Computed values

TASK run on O vacancy near the SiO2 interface on the polar faces of 4H-SiC (model 3), 3.2 Å into the amorphous SiO2 from interface 1, the Si face, (0001), of 4H-SiC against SiO2, at a site bonded to 2 Si (remark: one site in one model; shallow levels aren't counted) finished: stable charge across the gap of 4H-SiC = 0.00 e
HISS run on carbon dangling bond (three silicon neighbors) with added hydrogen near the interface between Al2O3 and the (0001) face of 4H-SiC, 1.0 Å into the 4H-SiC from interface 2, the C face, (000-1), of 4H-SiC against Al2O3 (remark: one site in one model; shallow levels aren't counted; a lower structure may be missing; a lower state of another sort isn't counted) finished: stable charge across the gap of 4H-SiC = 0.00 e